Calculated properties

Na₉TaV₂Te₁₂ [P3m1, trigonal]
functional: r2SCAN meta-GGA
energy of formation: -0.74 eV per atom